Within PBE, a S_N center in WMoN2 (P63/mmc) (1-in-16 replacement) is found to have a density of states within about 0.4 eV of the Fermi level of 0.456 states/eV per atom.

PtSSe (P-3m1) was studied in r²SCAN+rVV10, where its density of states within about 0.4 eV of the Fermi level equals 0.158 states/eV per atom.

HfTiSi4 (C2/m) was studied in LDA, where its density of states within about 0.4 eV of the Fermi level equals 0.269 states/eV per atom.

Within LDA, a neutral V_Ge center (site 8 of 9) in SnGe9 (Cm) (30 atoms/cell) is found to have a density of states within about 0.4 eV of the Fermi level of 0.208 states/eV per atom.

Within PBE, a Zn_Ni center in fluorite-type nickel disilicide (6.25% Zn doping) (remark: doubtful) is found to have a density of states within about 0.4 eV of the Fermi level of 0.350 states/eV per atom.

A neutral V_Si center in cubic silicon diphosphide (24 atoms/cell) was studied in r2SCAN, where its density of states within about 0.4 eV of the Fermi level equals 0.294 states/eV per atom.

Within PBEsol, WMoSi4 (Cmme) is found to have a density of states within about 0.4 eV of the Fermi level of 0.118 states/eV per atom.

Z-phase NbCrN (at a (001) biaxial strain of -1.2%) was studied in PBEsol, where its density of states within about 0.4 eV of the Fermi level equals 0.374 states/eV per atom.

A B_C center (site 2 of 2) in Si3CGe2 (Cm) (8.33% B doping) was studied in LDA, where its density of states within about 0.4 eV of the Fermi level equals 0.122 states/eV per atom.

An As_S center (next to 2 Mo and 1 Re) in MoReS2Te2 (Imm2) (25% As doping) was studied in r2SCAN (remark: doubtful: the average over energy may be far from the value at the Fermi level itself, and can even change the other way), where its density of states within about 0.4 eV of the Fermi level equals 0.509 states/eV per atom.

Within BLYP, TaNbO4 (Pmmm) is found to have a density of states within about 0.4 eV of the Fermi level of 0.426 states/eV per atom.

Within TPSS, a neutral Cu vacancy in RhCuAl4 (I422) (24-atom cell) is found to have a density of states within about 0.4 eV of the Fermi level of 0.435 states/eV per atom.

WCrSi4 (C2/m) was studied in PBEsol, where its density of states within about 0.4 eV of the Fermi level equals 0.176 states/eV per atom.

Within r2SCAN, Ta2W2CN3 (P3m1) is found to have a density of states within about 0.4 eV of the Fermi level of 0.220 states/eV per atom.

Within r²SCAN+rVV10, Zr5Al2C3 (R-3m) is found to have a density of states within about 0.4 eV of the Fermi level of 0.307 states/eV per atom.

Within PBE, VMoC (Cm) (at a (11-20) biaxial strain of +1%) is found to have a density of states within about 0.4 eV of the Fermi level of 0.518 states/eV per atom.

Ti2NbTa2C5 (R3m) was studied in LDA, where its density of states within about 0.4 eV of the Fermi level equals 0.311 states/eV per atom.

Within PBEsol, a neutral V_Ag center in MgAg2 (Cmcm) (36 atoms/cell) is found to have a density of states within about 0.4 eV of the Fermi level of 0.330 states/eV per atom.

A neutral Ag-on-Mg antisite in LiMg3Ag4 (Im-3m) (32-atom cell) was studied in PBE (remark: doubtful), where its density of states within about 0.4 eV of the Fermi level equals 0.296 states/eV per atom.

titanium aluminide (Amm2) was studied in PBE, where its density of states within about 0.4 eV of the Fermi level equals 0.933 states/eV per atom, its Drude plasma energy (mean over directions) equals 2.271 eV and its resistivity times mean free path, ρλ (mean over directions) equals 20.41 10⁻¹⁶ Ω m².

Within optB88-vdW, Nb2Mo2Ge3Si5 (Amm2) is found to have a density of states within about 0.4 eV of the Fermi level of 0.302 states/eV per atom.

Within PBE, Al substituting for Si (site 3 of 3) in TaSiC2 (P3m1) (16.7% Al) is found to have a density of states within about 0.4 eV of the Fermi level of 0.318 states/eV per atom.

Within PBEsol, Ge substituting for Al (next to 6 Al, 2 Cu, 2 Mo and 2 W) in WMoCuAl5 (P4/mmm) (20% Ge) (remark: doubtful) is found to have a density of states within about 0.4 eV of the Fermi level of 0.391 states/eV per atom.

Nb substituting for Hf (site 2 of 2) in Hf3TiC4 (P-1) (1 in 12) was studied in PBEsol, where its density of states within about 0.4 eV of the Fermi level equals 0.168 states/eV per atom.

Within r2SCAN, Co4NiSi10 (P-1) is found to have a density of states within about 0.4 eV of the Fermi level of 0.272 states/eV per atom.

NbMo2TiN4 (P2/m) was studied in PBEsol, where its density of states within about 0.4 eV of the Fermi level equals 0.323 states/eV per atom.

Ge3Sn3P5N3 (P-6) was studied in PBE, where its density of states within about 0.4 eV of the Fermi level equals 0.217 states/eV per atom.

Within PBE, a neutral Nb_Ti center in TiNbAl6 (Cmmm) (48 atoms/cell) is found to have a density of states within about 0.4 eV of the Fermi level of 0.310 states/eV per atom.

A neutral V_Zr center in TiP-type zirconium monoarsenide (32 atoms/cell) was studied in PBE+rVV10L, where its density of states within about 0.4 eV of the Fermi level equals 0.409 states/eV per atom.

Li2AuGe (F-43m) was studied in r2SCAN, where its density of states within about 0.4 eV of the Fermi level equals 0.237 states/eV per atom.

A Ga_Pb center in PbSiGe2 (R3m) (25% Ga doping) was studied in r2SCAN, where its density of states within about 0.4 eV of the Fermi level equals 0.155 states/eV per atom.

Within r²SCAN+rVV10+SOC, NbWSSe3 (Pmm2) (remark: doubtful: the cells may differ in a second way, such as a distortion that only some of them made, so their differences needn't come from the stated change) is found to have a density of states within about 0.4 eV of the Fermi level of 0.380 states/eV per atom.